Computed values

formula	system	functional	remark	result
(110) face of bare molybdenum	ordered monolayer of the carboxylic acid C5H10O2 (R-COOH → RCOO* + ½ H2, R = butyl), 4.09 molecules/nm², 2 per cell	BEEF-vdW on rev-vdW-DF2 geometries	not checked against measurements; a carboxylate has bent over, and binds through its carbon too	reaction energy per molecule (from the uncoated surface and the gas, negative if favourable) -1.93 eV
(111) face of bare copper	ordered monolayer of the sulfonic acid C10H5F17O3S (R-SO3H → RSO3* + ½ H2, R = 1H,1H,2H,2H-perfluorodecyl), 3.04 molecules/nm², 1 per cell	rev-vdW-DF2	not checked against measurements	reaction energy per molecule (from the uncoated surface and the gas, negative if favourable) -1.60 eV; reaction energy per area (from the uncoated surface and the gas, negative if favourable) -4.9 eV/nm²; work function of the uncoated surface 5.06 eV
bare monoclinic HfO2(-111) substrate	ordered monolayer of the sulfonic acid C10H5F17O3S (R-SO3H → RSO3* + H*, R = 1H,1H,2H,2H-perfluorodecyl, H* on a surface anion), 2.29 molecules/nm², 1 per cell	BEEF-vdW on rev-vdW-DF2 geometries	not checked against measurements	reaction energy per molecule (from the uncoated surface and the gas, negative if favourable) -3.43 eV
(111) face of bare gold	ordered monolayer of the thiol C12H10S (R-SH → RS* + ½ H2, R = biphenyl-4-yl), 4.58 molecules/nm², 2 per cell	r2SCAN+rVV10 on rev-vdW-DF2 geometries	not checked against measurements; without the metal adatoms that real thiolates bind; without the herringbone reconstruction	reaction energy per molecule (from the uncoated surface and the gas, negative if favourable) -1.18 eV
(0001) face of bare cobalt	ordered monolayer of the phosphonic acid C11H25O3P (R-PO(OH)2 → RPO3H* + ½ H2, R = undecyl), 3.17 molecules/nm², 1 per cell	rev-vdW-DF2	not checked against measurements	reaction energy per molecule (from the uncoated surface and the gas, negative if favourable) -2.48 eV; reaction energy per area (from the uncoated surface and the gas, negative if favourable) -7.9 eV/nm²; work function of the uncoated surface 5.22 eV
clean α-Al2O3(0001) surface	ordered monolayer of the thiol C12H23F3S (R-SH → RS* + H*, R = 12,12,12-trifluorododecyl, H* on a surface anion), 2.56 molecules/nm², 1 per cell	BEEF-vdW on rev-vdW-DF2 geometries	not checked against measurements	reaction energy per molecule (from the uncoated surface and the gas, negative if favourable) -2.07 eV
unfunctionalized TiN(100)	ordered monolayer of the alkyne C10H18 (R-C≡CH → RCC* + ½ H2, R = octyl), 3.74 molecules/nm², 1 per cell	r2SCAN+rVV10 on rev-vdW-DF2 geometries	not checked against measurements	reaction energy per molecule (from the uncoated surface and the gas, negative if favourable) -1.10 eV; work function of the uncoated surface 2.79 eV
bare Ru(0001)	ordered monolayer of the phosphonic acid C10H6F17O3P (R-PO(OH)2 → RPO3* + H2, R = 1H,1H,2H,2H-perfluorodecyl), 3.17 molecules per nm², 2 per cell	rev-vdW-DF2	not checked against measurements	reaction energy per molecule (from the uncoated surface and the gas, negative if favourable) -2.57 eV; reaction energy per area (from the uncoated surface and the gas, negative if favourable) -8.2 eV/nm²; work function of the uncoated surface 5.35 eV
OH-terminated α-quartz SiO2(0001) with 9.7 geminal OH groups per nm²	ordered monolayer of the silanetriol C11H26O4Si (O-H* + R-Si(OH)3 → O-Si(OH)2R* + H2O, R = 11-hydroxyundecyl), 3.25 molecules/nm², 2 per cell	optB88-vdW on rev-vdW-DF2 geometries	not checked against measurements; the silanes aren't cross-linked; includes a rearrangement of the surface	reaction energy per molecule (from the uncoated surface and the gas, negative if favourable) -1.75 eV
clean anatase TiO2(101) surface	ordered monolayer of the phosphonic acid C11H25O4P (R-PO(OH)2 → RPO3H* + H*, R = 11-hydroxyundecyl, H* on a surface anion), 3.45 molecules/nm², 2 per cell	optB88-vdW on rev-vdW-DF2 geometries	not checked against measurements	reaction energy per molecule (from the uncoated surface and the gas, negative if favourable) -3.60 eV
H-terminated Si(100)-(2×1) (one H per dimer atom)	ordered monolayer of the alkene C13H26 (Si-H* + R-CH=CH2 → Si-CH2CH2R*, R = undecyl), 3.38 molecules/nm², 2 per cell	r2SCAN+rVV10 on rev-vdW-DF2 geometries	not checked against measurements	reaction energy per molecule (from the uncoated surface and the gas, negative if favourable) -2.38 eV
(110) face of bare tantalum	ordered monolayer of the phosphonic acid C18H39O3P (R-PO(OH)2 → RPO3H* + ½ H2, R = octadecyl), 5.21 molecules/nm², 2 per cell	BEEF-vdW on rev-vdW-DF2 geometries	not checked against measurements	reaction energy per molecule (from the uncoated surface and the gas, negative if favourable) -3.52 eV; work function of the uncoated surface 5.01 eV
bare W(110)	ordered monolayer of the thiol C6H6S (R-SH → RS* + ½ H2, R = phenyl), 4.04 molecules per nm², 2 per cell	BEEF-vdW on rev-vdW-DF2 geometries	not checked against measurements	reaction energy per molecule (from the uncoated surface and the gas, negative if favourable) -2.34 eV; work function of the uncoated surface 5.07 eV
bare monoclinic ZrO2(-111) substrate	ordered monolayer of the thiol C12H10S (R-SH → RS* + H*, R = biphenyl-4-yl, H* on a surface anion), 4.51 molecules/nm², 2 per cell	rev-vdW-DF2	not checked against measurements; protons moved, so the layer isn't quite the equation's product	reaction energy per molecule (from the uncoated surface and the gas, negative if favourable) -1.60 eV; reaction energy per area (from the uncoated surface and the gas, negative if favourable) -7.2 eV/nm²
4H-SiC(0001), with one OH on each top Si atom	ordered monolayer of the silanetriol C8H20O3Si (O-H* + R-Si(OH)3 → O-Si(OH)2R* + H2O, R = octyl), 4.88 molecules/nm², 2 per cell	optB88-vdW on rev-vdW-DF2 geometries	not checked against measurements; on the hexagonally stacked one of this polytype's two terraces; the silanes aren't cross-linked	reaction energy per molecule (from the uncoated surface and the gas, negative if favourable) -0.77 eV
(111) face of bare platinum	ordered monolayer of the thiol C11H24S (R-SH → RS* + ½ H2, R = undecyl), 4.28 molecules/nm², 2 per cell	BEEF-vdW on rev-vdW-DF2 geometries	not checked against measurements	reaction energy per molecule (from the uncoated surface and the gas, negative if favourable) -1.79 eV; work function of the uncoated surface 5.92 eV
bare monoclinic WO3(001) substrate	ordered monolayer of the phosphonic acid C10H6F17O3P (R-PO(OH)2 → RPO3H* + H*, R = 1H,1H,2H,2H-perfluorodecyl, H* on a surface anion), 1.84 molecules/nm², 1 per cell	BEEF-vdW on rev-vdW-DF2 geometries	not checked against measurements; protons moved, so the layer isn't quite the equation's product	reaction energy per molecule (from the uncoated surface and the gas, negative if favourable) -2.31 eV
(111) face of bare iridium	ordered monolayer of the thiol C8H18S (R-SH → RS* + ½ H2, R = octyl), 3.93 molecules/nm², 1 per cell	r2SCAN+rVV10 on rev-vdW-DF2 geometries	not checked against measurements; a thicker slab probably binds a little more strongly	reaction energy per molecule (from the uncoated surface and the gas, negative if favourable) -2.55 eV
bare Cu2O(111)	ordered monolayer of the thiol C6H5F9S (R-SH → RS* + H*, R = 1H,1H,2H,2H-perfluorohexyl, H* on a surface anion), 2.15 molecules per nm², 2 per cell	r2SCAN+rVV10 on rev-vdW-DF2 geometries	not checked against measurements; a non-stoichiometric surface may be more stable; includes a rearrangement of the surface	reaction energy per molecule (from the uncoated surface and the gas, negative if favourable) -2.75 eV
bare Ag(111)	ordered monolayer of the thiol C8H18S (R-SH → RS* + ½ H2, R = octyl), 3.97 molecules per nm², 2 per cell	r2SCAN+rVV10 on rev-vdW-DF2 geometries	not checked against measurements; without the metal adatoms that real thiolates bind	reaction energy per molecule (from the uncoated surface and the gas, negative if favourable) -1.46 eV